Compound, Symmetry, System, Method, Remark, Density of states within about 0.4 eV of the Fermi level [states/eV per atom]
ScOsGe, P-62m, "neutral H interstitial, 27-atom cell", r²SCAN+SOC, -, 0.278
Ti2Pt3Ni3, Pmmm, -, DFT (r2SCAN), "doubtful: the average over energy may be far from the value at the Fermi level itself, and can even change the other way", 0.532
HfTiN, C2/m, "neutral Hf interstitial, 36-atom cell", DFT (r2SCAN), -, 0.594
Zr3C2Si, P63/mmc, "V(C)[0], cell size N_atoms = 36", hybrid DFT (HSE06), -, 0.302